Simulation summary

Compound & System & Functional & Remark & log10(s_r) at 300 °C, with s_r the reactive sticking coefficient without blocking by the layer \\
\hline
the reaction CH3CH2OH* → CH2CH2OH* + H* on Rh(111) precovered with 9.9 CO per nm² & 1.01 nm² cell & harmonic transition-state theory on rev-vdW-DF2 & this method missed its lab check on clean surfaces' barriers; any barrier to entering the layer is left out & -5.9 \\
*BH3 → *BH2 + *H on Mo(110) predosed with chlorine to 8.9 atoms nm⁻² & 1.12 nm² surface supercell & harmonic transition-state theory on r2SCAN+rVV10//rev-vdW-DF2 & the same calculation in rev-vdW-DF2 missed its lab check on clean surfaces' barriers; any barrier to entering the layer is left out & 0.0 \\